Compound & Symmetry & Functional & Remark & Result \\
\hline
Sr2ScGaO5 & Ima2 & ensemble Monte Carlo (on r²SCAN's valleys corrected by HSE06) & - & peak drift velocity v$_{p}$ of electrons 1.78 10⁷ cm/s; applied field needed to bring electrons to 90% of their highest drift velocity 480 kV/cm; longitudinal electron mobility (∥ E, Monte Carlo) 120 cm² V⁻¹ s⁻¹; ensemble-averaged electron energy at a field strength of 300 kV/cm 0.082 eV; average electron velocity over the first 50 nm at 300 kV/cm 1.322 10⁷ cm/s; drift velocity of electrons in an electric field of 300 kV/cm 1.36 10⁷ cm/s \\
BaP2SrZn(011) slab & #36 & r²SCAN+rVV10 & may be polar & surface energy γ 0.86 J/m2 \\